HSE06@PBE run on InLiMoO4 [Cm] finished: calculated band gap = 3.47 eV
DFT (PBE) run on FeCo [R-3m] finished: density of states within about 0.2 eV of the Fermi level = 1.291 states/eV per atom, mean Fermi velocity = 2.754 10⁵ m/s, spin polarisation near the Fermi level = -24.86 %, largest spin moment on one atom = 2.319 μB; vs measured: FeCo (Pm-3m): ordered moment = 2.9 μB (for Fe)
DFT (PBEsol) run on ordered Hg₀.₅Zn₀.₅S₀.₃₇₅Te₀.₆₂₅ [P3m1], +3.6% uniaxial strain along [1-100] finished: lattice constant a = 4.357 Å, lattice constant c = 28.05 Å, density = 6.649 g/cm³, mean distance to the nearest neighbour = 2.554 Å, shortest distance from Hg to its first shell of neighbours = 2.519 Å, longest distance from Hg to its first shell of neighbours = 2.805 Å
PBE+D3(BJ) run on CuIrAs₂I₂ [P2₁/c], at 8 GPa finished: lattice constant a = 6.113 Å, lattice constant b = 6.185 Å, lattice constant c = 6.239 Å, density = 9.287 g/cm³, mean distance to the nearest neighbour = 2.510 Å, shortest distance from Ir to its first shell of neighbours = 2.529 Å